DFT results

| Compound | Space group | Method | Remark | Mixing energy relative to Sc<sub>2</sub>TiPd<sub>3</sub> and Sc<sub>2</sub>VPd<sub>3</sub> in the Cmmm structure [meV atom⁻¹] |
|---|---|---|---|---|
| Pd<sub>6</sub>VTiSc<sub>4</sub> | C2/m | PBEsol+SOC | doubtful: it includes the strain energy of another functional's geometry | -6.330 |